According to GGA-PBE, BaCo2SbAsO8 (space group R3) has an atomic volume of 14.5 Å^3/atom.
At the GGA-PBE level, Li2BiNbS6 (space group R-3) shows an atomic volume of 22.1 Å^3/atom.
According to MACE-MPA-0 (machine-learned potential), CuFe (space group P-6m2) has an atomic volume of 11.9 Å^3/atom.
According to PET-OMat-S (machine-learned potential), HfCrCN (space group P3m1) has an atomic volume of 10.2 Å^3/atom.